crystal, space group, system, method, remark, result
ZrVSe4, Pc, -, SevenNet-l3i5 (machine-learned potential), doubtful: it relaxed to a cell whose proportions differ from the given one's by over 8%, lowest optical-branch frequency at the BZ center (negative for an imaginary mode) 63.00 1/cm
Ag3AsO3, R3c, "(0001) biaxial strain, ε = +1%", PBEsol, -, hole effective mass (harmonic mean over directions) 1.140 m_e; energy relative to the unstrained structure 0.682 meV/atom; average of the two in-plane principal stresses (tension taken as positive) 0.955 GPa